Simulation summary

- underdense amorphous InGaZnO4 of density 4.75 g/cm³, O atom (bonded to 1 In, 1 Ga and 1 Zn; 2.58 Å from the defect) at an O vacancy holding one H (charge +1; as H on metal; the missing O was bonded to 2 In and 1 Ga; nearest metals Ga at 1.8 Å, In at 2.3 Å, In at 2.4 Å, Ga at 3.3 Å and Zn at 3.4 Å): LAK on r2SCAN geometries (remark: such values missed their lab check; a learned potential made the glass) quadrupole coupling C_Q of ¹⁷O 4.94 MHz